Simulation summary

crystal & case & functional & remark & energy with respect to the bulk monoclinic (P21/c) phase and isolated H2O at 0 K [meV per cation] \\
\hline
free-standing (112) slab of tetragonal (P42/nmc) Hf0.5Zr0.5O2 with 8 cation layers & Miller indices referred to a 3.6 × 3.6 × 5.2 Å cell, alternating Hf and Zr planes, 5 H2O adsorbed per 37 Å² cell on each surface & LDA on r2SCAN+rVV10 geometries & not checked against measurements; it may have no barrier to the lower form; only metastable & -328.9 \\